First-principles data

When SnMnBa₂Te₅ [#36] is calculated with r²SCAN+rVV10, the magnetic moment is 0.0 μB per atom.
When Ga₂Mn₆CN [#225] is calculated with DFT-r2SCAN, the magnetic moment is 0.0 μB per atom.
We ran r²SCAN+U on PuLaNa₂O₆ [#14] and found that its magnetic moment is 0.0 μB per atom.
We ran DFT-r2SCAN on RuSr₂O₄ [#142] and found that its magnetic moment is 0.0 μB per atom.
We ran r²SCAN+rVV10 on V₂FeSe₅ [#63] and found that its magnetic moment is 0.0 μB per atom.
We ran DFT-r2SCAN on Pt₅Pd₂Fe [#139] and found that its magnetic moment is 0.7 μB per atom.
We ran DFT-r2SCAN on Ag₃Na₄RbF₁₂ [#204] and found that its magnetic moment is 0.1 μB per atom.
When MnCsIO₆ [#149] is calculated with DFT-r2SCAN, the magnetic moment is 0.0 μB per atom.
When Mn₂SrBa₄O₉ [#150] is calculated with r²SCAN+U, the magnetic moment is 0.0 μB per atom.
When Pb₂Ni₃Se₂ shandite is calculated with DFT-r2SCAN, the magnetic moment is 0.0 μB per atom.
We ran DFT-r2SCAN on AlScY₂ [#123] and found that its magnetic moment is 0.0 μB per atom.
We ran DFT-r2SCAN on Nb₃NiS₆ [#182] and found that its magnetic moment is 0.0 μB per atom.
When SnAu₂Ba₅ [#140] is calculated with DFT-r2SCAN, the magnetic moment is 0.0 μB per atom.
When VNaK₃Cl₆ [#167] is calculated with r²SCAN+U+rVV10, the magnetic moment is 0.0 μB per atom.
We ran DFT-r2SCAN on PuBaLiS₃ [#63] and found that its magnetic moment is 0.0 μB per atom.
When C₃₂H₃₀CoN₂O₁₀ [#2] is calculated with r²SCAN+rVV10, the magnetic moment is 0.0 μB per atom.
When Ga₂AuMg₃YGd₂ [#38] is calculated with DFT-r2SCAN, the magnetic moment is 0.0 μB per atom.
When Ni4In [I4/m] is calculated with DFT-r2SCAN, the magnetic moment is 0.3 μB per atom.
When NpBaCs₂O₅ [#71] is calculated with DFT-r2SCAN, the magnetic moment is 0.0 μB per atom.
We ran DFT-r2SCAN on Au₂Co₃La₈ [#12] and found that its magnetic moment is 0.0 μB per atom.
We ran r²SCAN+rVV10 on Co₂Y₅Te₂ [#63] and found that its magnetic moment is 0.0 μB per atom.
When Fe₃As₂O₁₆ [#1] is calculated with r²SCAN+U, the magnetic moment is 0.2 μB per atom.
When SnFe₄Hf [#216] is calculated with DFT-r2SCAN, the magnetic moment is 1.6 μB per atom.
We ran r²SCAN+U on MoHfBa₂O₆ [#139] and found that its magnetic moment is 0.0 μB per atom.
We ran DFT-r2SCAN on CuCrTiS4 [Ima2] and found that its magnetic moment is 0.0 μB per atom.
We ran DFT-r2SCAN on Fe₄Mn₂GeSi [#115] and found that its magnetic moment is 1.9 μB per atom.
When Cu₃(CO₃)₂(OH)₂ [#14] is calculated with DFT-r2SCAN, the magnetic moment is 0.1 μB per atom.
We ran r²SCAN+rVV10 on Nb₆SI₉ [#2] and found that its magnetic moment is 0.0 μB per atom.
We ran r²SCAN+rVV10 on SrBaSb [#129] and found that its magnetic moment is 0.0 μB per atom.
When KCuP3O9 [P1] is calculated with r²SCAN+U, the magnetic moment is 0.1 μB per atom.
When Pt₄Rh₃Cr₂ [#12] is calculated with DFT-r2SCAN, the magnetic moment is 0.0 μB per atom.
When OsAgTlCl₆ [#5] is calculated with r²SCAN+rVV10, the magnetic moment is 0.0 μB per atom.